Simulation summary

crystal & space group & case & measured & functional & remark & result \\
\hline
Cd2ZnS2Se(11-20) surface & P3m1, no. 156 & 8.3 Å film & - & LDA & - & electron affinity χ 4.6 eV \\
AlBN2 & Cm, no. 8 & substitutional Zn on the B site (site 3 of 3), 11.1% Zn & - & PBE+D3(BJ) & - & maximum site-projected spin moment 0.205 Bohr magnetons \\
ordered In0.5Al0.5N & Pna21, no. 33 & - & - & PBE & doubtful: it includes the strain energy of another functional's geometry & formation enthalpy -0.6 eV per atom \\
theta-Al2O3(100) surface & - & 17.4 Å film & - & PBEsol & - & ionisation energy 6.8 eV \\
CdI2-type HfSe2 & - & two-dimensional structure, 3 layers & - & PBE & - & ionisation energy 5.5 eV \\
AuIn & Pm, no. 6 & - & AuIn (phase not stated): formation enthalpy -10.8 kcal/mol (298.15 K) & PBEsol & - & formation enthalpy -0.1 eV per atom \\
ordered Ge0.5Si0.5O2(001) surface & P2/c, no. 13 & 9.3 Å film & - & MACE-MPA-0 (machine-learned potential) & - & surface energy γ 1.3 J m-2 \\
TiAu4 & I4/m, no. 87 & - & - & SevenNet-0 (machine-learned potential) & - & formation enthalpy -0.3 eV per atom \\
Hg2Zn3S2Se3 & Cm, no. 8 & substitutional Ga on the Hg site (next to 3 S and 1 Se), 1 in 6 & - & PBEsol & doubtful: the moment doesn't fit the electron count, so bands are partly filled on this k-mesh & net μ_spin per cell 0.536 Bohr magnetons; maximum site-projected spin moment 0.035 Bohr magnetons \\
Al2InGaN4 & Cm, no. 8 & - & - & PBEsol & - & calculated bandgap 1.7 eV \\
ordered Ge1.5Si1.5N4 & P-6, no. 174 & substitutional In on the Ge site, 1 in 6 & - & HSE06 & doubtful: the moment doesn't fit the electron count, so bands are partly filled on this k-mesh & calculated largest spacing between adjacent energy levels near the Fermi level 3.287 eV; calculated energy gap between occupied and unoccupied states 0.000 eV; net μ_spin per cell 0.747 Bohr magnetons; maximum site-projected spin moment 0.270 Bohr magnetons \\
zinc-blende ZnS & - & - & band gap 3.54 eV (sphalerite, 298 K) & RPBE & - & calculated largest spacing between adjacent energy levels near the Fermi level 2.315 eV; calculated energy gap between occupied and unoccupied states 2.315 eV \\
HfSSe & P-3m1, no. 164 & two-dimensional structure, 1 layer & - & PBE & doubtful & ionisation energy 6.0 eV \\
ordered In0.5Ga0.5Sb(11-20) surface & P3m1, no. 156 & 4.4 Å film & - & AM05 & - & ionisation energy 4.9 eV \\
In5GaSe4S2 & Cm, no. 8 & two-dimensional structure, 1 layer & - & rev-vdW-DF2 & - & cleaving energy 0.3 J m-2 \\
FeCoPt & P3m1, no. 156 & - & - & CHGNet 0.3.0 (machine-learned potential) & - & average volume per atom 13 Å³ per atom \\
WMoSSe3 & P3m1 & neutral Se-on-S antisite, 24-atom cell & - & HSE03 & - & calculated largest spacing between adjacent energy levels near the Fermi level 1.084 eV; calculated energy gap between occupied and unoccupied states 1.084 eV \\
As2Sb2S3Te3 & C2/m & (010) surface, 6.0 Å film & - & PBE & - & surface energy γ 0.3 J m-2 \\
Ti4C3N & R-3m, no. 166 & substitutional O on the N site, 1 in 4 & - & PBE & - & near-Fermi-level density of states (DOS, window half-width ≈ 0.4 eV) 0.240 states/eV per atom \\
CoFe & - & slab model of the (100) surface, about 8 Å thick, with Ru for the outermost Fe & - & LDA & - & work function Φ 4.5 eV \\
K2AlInTe4 & I-42m, no. 121 & - & - & r2SCAN & - & longitudinal wave speed c_L in a polycrystal 2.863 km s⁻¹; S-wave velocity of the polycrystalline material 1.677 km s⁻¹; elastic Debye temperature θ_D 170.8 K \\
ordered TlCl0.5I0.5 & Amm2, no. 38 & two-dimensional structure, 1 layer & - & rev-vdW-DF2 & - & cleaving energy 0.3 J m-2 \\
ordered Sn0.375Ge0.625 & P3m1, no. 156 & neutral Sn monovacancy (site 3 of 3), 32-atom cell & - & r2SCAN & - & calculated energy gap between occupied and unoccupied states 0.000 eV \\
ordered AlP0.4As0.6(11-20) surface & R3m, no. 160 & 4.0 Å film & - & PBEsol & - & electron affinity χ 3.8 eV \\
ordered AgBr0.75Cl0.25 & Pm-3m, no. 221 & - & - & RPBE & doubtful: it includes the strain energy of another functional's geometry & energy of mixing ΔE_mix (reference states: AgBr and AgCl, both in space group Fm-3m) 2.150 meV per atom \\
CuAu-ordered GaSb0.5As0.5 & P-4m2, no. 115 & - & - & WC & - & energy of mixing ΔE_mix (reference states: GaSb and GaAs, both in space group F-43m) 27.94 meV per atom \\
Ti3NbAl2C2 & P3m1, no. 156 & substitutional N on the C site (next to 3 Nb and 3 Ti), 1 in 8 & - & r2SCAN+SOC & - & near-Fermi-level density of states (DOS, window half-width ≈ 0.4 eV) 0.342 states/eV per atom \\
In4P2AsSb & P1, no. 1 & - & - & PBEsol & - & lattice parameter a 4.292 Å; lattice constant b 7.458 Å; c-axis length 7.477 Å \\
MgBi2TiO6(11-20) surface & R-3, no. 148 & 11.3 Å film & - & LAK & - & ionisation energy 5.9 eV \\
BaPbNb2O6 & P4/mmm, no. 123 & - & - & PBEsol & - & lattice parameter a 4.054 Å; c-axis length 8.121 Å \\
ZrGeO4(001) surface & I41/a, no. 88 & 5.3 Å film & - & MS2 & - & ionisation energy 7.5 eV \\
LiGaS2 & Pna21 & (010) surface, 3.9 Å film & - & PBEsol & - & electron affinity χ 3.5 eV \\